Q: What does r²SCAN+rVV10 give for a loss peak (mostly the O-H stretch of OH bonded to Hf; the higher in wavenumber of 2 such) in the infrared difference spectrum (after less before, reacting groups only, field normal to the surface, 20 cm-1 line width) of the step Hf-O-H* + AlMe3 → Hf-O-AlMe2* + CH4 (earlier: HfCl4 binds at O-H and loses Cl as HCl, then H2O replaces the grafted group's Cl with OH, releasing HCl (three times)) on α-cristobalite SiO2(101) surface with 4.9 single silanol groups per nm² (1.6 nm² supercell) (remark: such values missed their lab check in r2SCAN+rVV10; the product may have lower forms)?
A: The ν̃_harm is 3928 cm-1.